{"formula": "La₃Pt₃InGaSn", "sg": "Pm", "xc": "MACE-MPA-0 (machine-learned potential)", "S-wave velocity of the polycrystalline material [km/s]": 1.887, "elastic Debye temperature θD [K]": 219.4}
{"formula": "Sr4SiGeO8", "sg": "Cmmm", "xc": "rigid-ion Morse (force field)", "S-wave velocity of the polycrystalline material [km/s]": 3.228, "elastic Debye temperature θD [K]": 459.8}
{"formula": "Ti₂NbNi₃Cu₃Al₃", "sg": "Imm2", "xc": "r2SCAN", "S-wave velocity of the polycrystalline material [km/s]": 3.186, "elastic Debye temperature θD [K]": 450.9}
{"formula": "Ti₉Zn₃C₂N", "sg": "P-3m1", "xc": "PET-MAD-S 1.6 (machine-learned potential)", "S-wave velocity of the polycrystalline material [km/s]": 3.473, "elastic Debye temperature θD [K]": 481.1}
{"formula": "Fe₂Ni₃Cu", "sg": "P4/mmm", "xc": "PBEsol", "S-wave velocity of the polycrystalline material [km/s]": 3.206, "elastic Debye temperature θD [K]": 482.8}
{"formula": "ScVO3", "sg": "R3c", "xc": "PET-OMat-S (machine-learned potential)", "S-wave velocity of the polycrystalline material [km/s]": 3.925, "elastic Debye temperature θD [K]": 585.3}
{"formula": "ordered Al₀.₅In₀.₅N", "sg": "Cmmm", "xc": "r2SCAN", "S-wave velocity of the polycrystalline material [km/s]": 3.645, "elastic Debye temperature θD [K]": 511.3}
{"formula": "AgAu₃Sn₄Sb₄", "sg": "P-43m", "xc": "HISS", "S-wave velocity of the polycrystalline material [km/s]": 0.632, "elastic Debye temperature θD [K]": 72.57}
{"formula": "Ti3Pd2PtIn3", "sg": "P-62m", "xc": "r2SCAN", "S-wave velocity of the polycrystalline material [km/s]": 2.362, "elastic Debye temperature θD [K]": 303.2}
{"formula": "Zn₄SbPN₆", "sg": "Cm", "xc": "PET-OMAD-S (machine-learned potential)", "S-wave velocity of the polycrystalline material [km/s]": 3.601, "elastic Debye temperature θD [K]": 528.0}
{"formula": "NiPt₃Ag₂Cu₂Al₈", "sg": "Fmm2", "xc": "EAM (force field)", "S-wave velocity of the polycrystalline material [km/s]": 2.249, "elastic Debye temperature θD [K]": 304.0}
{"formula": "Ni5Pt3Si4", "sg": "I-42m", "xc": "r2SCAN", "S-wave velocity of the polycrystalline material [km/s]": 2.224, "elastic Debye temperature θD [K]": 314.6}
{"formula": "ordered Be₂Hf₀.₂₅Zr₀.₇₅", "sg": "Fmmm", "xc": "PET-OMAD-S (machine-learned potential)", "S-wave velocity of the polycrystalline material [km/s]": 3.673, "elastic Debye temperature θD [K]": 511.3}
{"formula": "Ta3Nb3W", "sg": "Cm", "xc": "PET-OMAD-S (machine-learned potential)", "S-wave velocity of the polycrystalline material [km/s]": 1.544, "elastic Debye temperature θD [K]": 201.4}
{"formula": "B₅P₂AsBiSb", "sg": "P1", "xc": "PET-MAD-S 1.6 (machine-learned potential)", "S-wave velocity of the polycrystalline material [km/s]": 4.316, "elastic Debye temperature θD [K]": 577.3}
{"formula": "HfTi₃Cr₂Ir₂", "sg": "I4mm", "xc": "r2SCAN", "S-wave velocity of the polycrystalline material [km/s]": 2.785, "elastic Debye temperature θD [K]": 377.6}
{"formula": "Ba₄MnCuSi₆", "sg": "Fmm2", "xc": "SevenNet-0 (machine-learned potential)", "remark": "not the ground state", "S-wave velocity of the polycrystalline material [km/s]": 2.122, "elastic Debye temperature θD [K]": 238.9}
{"formula": "NaLiMgCoF₆", "sg": "R3", "xc": "PBEsol", "S-wave velocity of the polycrystalline material [km/s]": 3.145, "elastic Debye temperature θD [K]": 469.7}
{"formula": "HfZr₇N₈O₄", "sg": "Imm2", "xc": "MACE-MPA-0+D3(BJ) (machine-learned potential)", "S-wave velocity of the polycrystalline material [km/s]": 2.056, "elastic Debye temperature θD [K]": 266.1}
{"formula": "CoPt₂Pd₂", "sg": "I4/mmm", "xc": "PBEsol", "S-wave velocity of the polycrystalline material [km/s]": 2.437, "elastic Debye temperature θD [K]": 337.3}
{"formula": "Ca₂TaNb₃Ru₆", "sg": "I4mm", "xc": "r2SCAN", "S-wave velocity of the polycrystalline material [km/s]": 2.897, "elastic Debye temperature θD [K]": 371.6}
{"formula": "ZrTi3Ni8", "sg": "Immm", "xc": "EAM (force field)", "remark": "doubtful: it relaxed to a cell whose proportions differ from the given one's by over 8%", "S-wave velocity of the polycrystalline material [km/s]": 2.306, "elastic Debye temperature θD [K]": 327.3}
{"formula": "Mo3WPt4", "sg": "Fmm2", "xc": "PET-OMAD-S (machine-learned potential)", "S-wave velocity of the polycrystalline material [km/s]": 2.863, "elastic Debye temperature θD [K]": 386.4}
{"formula": "ordered Pb₄Se₂.₅S₀.₅", "sg": "C2/m", "xc": "SevenNet-l3i5 (machine-learned potential)", "S-wave velocity of the polycrystalline material [km/s]": 0.740, "elastic Debye temperature θD [K]": 79.68}
{"formula": "Pt₈Cu₃AgGa₄", "sg": "Immm", "xc": "PET-OMAD-S (machine-learned potential)", "S-wave velocity of the polycrystalline material [km/s]": 1.966, "elastic Debye temperature θD [K]": 272.9}
{"formula": "Hf₅ZrCO₂", "sg": "Cm", "xc": "SevenNet-0 (machine-learned potential)", "S-wave velocity of the polycrystalline material [km/s]": 1.847, "elastic Debye temperature θD [K]": 247.5}
{"formula": "ZrTi3Pt4Pd8", "sg": "I4/mmm", "xc": "EAM (force field)", "S-wave velocity of the polycrystalline material [km/s]": 1.690, "elastic Debye temperature θD [K]": 226.6}
{"formula": "Ca₈CuNi₃", "sg": "Pm", "xc": "PET-OMat-S (machine-learned potential)", "S-wave velocity of the polycrystalline material [km/s]": 2.253, "elastic Debye temperature θD [K]": 243.3}
{"formula": "Ba₃ZnInGe₂", "sg": "C2/c", "xc": "PET-MAD-S 1.6 (machine-learned potential)", "S-wave velocity of the polycrystalline material [km/s]": 1.917, "elastic Debye temperature θD [K]": 198.6}
{"formula": "CsNa₂TaSeS₃", "sg": "Cm", "xc": "MACE-MPA-0 (machine-learned potential)", "S-wave velocity of the polycrystalline material [km/s]": 1.569, "elastic Debye temperature θD [K]": 164.8}
{"formula": "Ni₅Pd₃Au₆Al₂", "sg": "C2", "xc": "PET-OMat-S (machine-learned potential)", "S-wave velocity of the polycrystalline material [km/s]": 1.731, "elastic Debye temperature θD [K]": 237.9}
{"formula": "Ca₃Au₆Si₂Ge₄", "sg": "Fmm2", "xc": "PET-OMat-S (machine-learned potential)", "S-wave velocity of the polycrystalline material [km/s]": 1.347, "elastic Debye temperature θD [K]": 165.6}